Computed values

YAl$_{3}$C$_{3}$ (space group P6$_{3}$/mmc) was studied in r2SCAN, where its crystallographic density D$_{x}$ equals 3.913 g/cc, its mean nearest-neighbor separation equals 2.098 Å, its cell parameter a equals 3.419 Å, its unit-cell parameter c equals 17.26 Å and its Y-site bond length averaged over the 6 nearest neighbours equals 2.551 Å.
Within r2SCAN+D3(BJ), γ-gallium(II) selenide (space group R3m) (+2% uniaxial strain along [1-100], other dimensions held) (remark: without LO-TO splitting) is found to have a highest Γ-point phonon frequency of 306 cm^-1. Experiment gives unstrained GaSe (γ, R3m) a highest zone-centre phonon of 307.4 cm⁻¹ (single crystal, 298 K, A1 mode, Raman scattering).
CaLaYAg (space group P4mm) was studied in PBEsol, where its stiffness matrix element C33 equals 35.47 GPa, its stiffness matrix element C44 equals 24.88 GPa, its orientationally averaged unscreened plasma frequency equals 2.833 eV, its ab-plane unscreened plasma frequency equals 3.151 eV, its Drude plasma energy ħω_p along the c axis equals 2.055 eV and its bulk resistivity × MFP, directional mean equals 20.96 10⁻¹⁶ Ω m².
Sc$_{2}$N (space group P6$_{3}$mc) was studied in LDA, where its volume equals 15 Å³/atom.
LaAuGa$_{2}$ (space group R$\bar{3}$m) was studied in HSE06, where its volume equals 22 Å³/atom.
CaCdOS (space group P6$_{3}$mc) was studied in DD-RSH-CAM, where its theoretical minimum direct band gap equals 3.608 eV.
Co$_{3}$CuAl$_{4}$ (space group P4/mmm) was studied in SevenNet-0 (machine-learned potential), where its ΔE$_{f}$ equals -0.5 eV/atom.
Ca$_{2}$PtZn (space group Amm2) was studied in r2SCAN, where its mean density of states in a window of roughly ±0.2 eV centred on E$_{F}$ equals 0.526 states/eV per atom, its mean Fermi velocity ⟨v$_{F}$⟩ equals 4.805 10⁵ m/s, its orientationally averaged unscreened plasma frequency equals 4.312 eV and its bulk resistivity × MFP, directional mean equals 16.46 10⁻¹⁶ Ω m².
Within r2SCAN, Ga4In2PSb5 (space group P3m1) (+2.4% biaxial strain in the (11-20) plane, other dimensions held) is found to have a mean nearest-neighbor separation of 2.665 Å, a minimum first-shell coordination distance d$_{min}$ of Sb of 2.696 Å and a longest Sb bond length in the first coordination shell of 2.874 Å.
LuSc$_{2}$AlN$_{4}$ (space group R3m) was studied in PET-OMAD-S (machine-learned potential), where its wavenumber of the lowest-lying optical phonon at the Brillouin zone centre (negative if imaginary) equals 100.4 cm^-1, its mean phonon thermal conductivity κ$_{ph}$ at a temperature of 300 K equals 8.727 W/m·K, its κ$_{L}$ perpendicular to c at 300 K equals 10.78 W/m·K, its c-axis phonon thermal conductivity κ$_{ph}$ at T = 300 K equals 4.617 W/m·K and its orientation-averaged phonon thermal conductivity at 300 K for isotopically pure material equals 8.729 W/m·K.
GdCuMnGe$_{2}$ (space group I$\bar{4}$m2) was studied in PBEsol, where its volume equals 17 Å³/atom.
Within rVV10, NiO$_{2}$F$_{2}$ (space group P$\bar{1}$) (+2.4% uniaxial strain along [010]) is found to have a wavenumber of the lowest-lying optical phonon at the Brillouin zone centre (negative if imaginary) of 145.6 cm^-1.
ZrPtCoZn (space group I$\bar{4}$m2) was studied in PBEsol, where its volume equals 15 Å³/atom.
YLuSi2O7 (space group C2) was studied in HSE06, where its CBM effective mass equals 0.50 m_0.
Within WC, MnIr (space group Pmma) is found to have a theoretical band gap E$_{g}$ of 0.0 eV.
Rh$_{4}$Sn$_{3}$Pb$_{5}$ (space group P$\bar{4}$3m) (+1.2% uniaxial strain along [110]) was studied in AM05, where its strain-induced change in total energy equals 0.294 meV/atom and its uniaxial stress σ (positive in tension) equals 0.476 GPa.